Simulation summary

PbNiIO₆ (P312, No. 149) by HSE06 hybrid DFT (remark: the magnetic order is undecided) -> maximum local magnetic moment 0.91 μ_B, magnetisation μ0M 0.10 T, E(lowest non-FM order) − E(FM) 0.0 meV per magnetic atom
3R-niobium diselenide (R3m, No. 160) by r²SCAN+rVV10 (remark: the magnetic order is undecided) -> maximum local magnetic moment 0.54 μ_B, magnetisation μ0M 0.15 T, Fermi-level spin polarization magnitude 70 %, E(lowest non-FM order) − E(FM) 1 meV per magnetic atom
Pt₂MnAl intermetallic (I4/mmm, No. 139) by r2SCAN meta-GGA (remark: the magnetic order is undecided) -> maximum local magnetic moment 4.02 μ_B, magnetisation μ0M 0.00 T, Fermi-level spin polarization magnitude 0.00 %, E(lowest non-FM order) − E(FM) -2 meV per magnetic atom
Ne₆₃F (Fm-3m, No. 225) by rev-vdW-DF2 (remark: the magnetic order is undecided) -> maximum local magnetic moment 0.98 μ_B, magnetisation μ0M 0.01 T, Fermi-level spin polarization magnitude 100 %